Simulation summary

Q: What does r2SCAN give for monoclinic K2Cu4Am4S9 [#12]?
A: The calculated Eg^SOC is 0.00 eV.

Q: What does r2SCAN give for monoclinic La3CoSi3 [#12]?
A: The minimum cobalt–silicon bond distance d_min is 2.33 Å, the shortest Si–Si bond length is 2.48 Å and the minimum lanthanum–silicon bond distance d_min is 2.99 Å.